DFT results

Crystal & Case & Theory & Remark & Adsorption energy for molecular (undissociated) adsorption, negative if favorable [eV] \\
\hline
bare W(110) surface & bis(ethylcyclopentadienyl)ruthenium adsorbed on a full inhibitor layer of aniline (bound by aniline → C6H6N* + ½ H2; 2.7 per nm²), 1.48 nm² cell & optB88-vdW//r2SCAN+rVV10 & not checked against measurements & -1.18 \\
a-Ta$_2$O$_5$ slab with 4.7 surface OH per nm² & dicarbonyl(methylcyclopentadienyl)(nitrosyl)molybdenum adsorbed, 1.27 nm² cell & r2SCAN+rVV10 & not checked against measurements; one patch of a glass that a learned potential made; the slab has a lower form & -1.30 \\
amorphous Si3N4 with 4.3 NH2 and 4.3 NH per nm² & bis(ethylcyclopentadienyl)ruthenium adsorbed on a full inhibitor layer of (3-aminopropyl)triethoxysilane (bound by APTES → SiC9H22NO3* + H*; 1.7 per nm²), 1.16 nm² cell & ωB97M-V//r2SCAN+rVV10 & not checked against measurements; one patch of a glass that a learned potential made; the reference layer relaxed to a lower form; the slab has a lower form & -1.10 \\
methylated amorphous SiO2 (a model of SiOCH), with 2.8 Si-CH3 and 1.4 OH per nm² & bis(acetylacetonato)dicarbonylruthenium adsorbed on a full inhibitor layer of acetic acid (bound by AcOH + OH* → C2H3O2* + H2O; 0.7 per nm²), 1.45 nm² cell & rev-vdW-DF2//r2SCAN+rVV10 & not checked against measurements; crowded by its periodic images; one patch of a glass that a learned potential made; the slab may have a lower form & -0.88 \\
Si(100)-(2×1), with one OH and one H on each dimer, and every OH on the same side of the row & HfCl4 adsorbed on a full inhibitor layer of (dimethylamino)trimethylsilane (bound by SiMe3(NMe2) + H* → SiC3H9* + C2H7N; 3.4 per nm²), 1.18 nm² cell & ωB97M-V//r2SCAN+rVV10 & not checked against measurements & -0.35 \\
AlN(0001), with NH2 on three in four of the top Al atoms and NH3 on the rest, carrying the product of Ru(PhEt)(Et-chd) → Ru(PhEt)* + Et-chd & H2 adsorbed, 1.00 nm² cell & r2SCAN+rVV10 & not checked against measurements; includes a rearrangement of the surface; the polar slab has an unscreened field; the precursor's own reaction is doubtful & -0.09 \\
bare amorphous Al$_2$O$_3$ surface & HfCl4 adsorbed on a full inhibitor layer of aniline (bound by aniline → C6H6N* + H*; 2.7 per nm²), 1.11 nm² cell & ωB97M-V//r2SCAN+rVV10 & not checked against measurements; one patch of a glass that a learned potential made & -1.50 \\
clean (001) surface of C54-TiSi$_2$ & H2O adsorbed on a full inhibitor layer of acetylacetone (enol) (bound by Hacac → C5H7O2* + H*; 2.6 per nm²), 1.57 nm² cell & rev-vdW-DF2//r2SCAN+rVV10 & r2SCAN+rVV10 missed its lab check on layers' densities and losses; includes a rearrangement of the surface; the slab has a lower form & -0.44 \\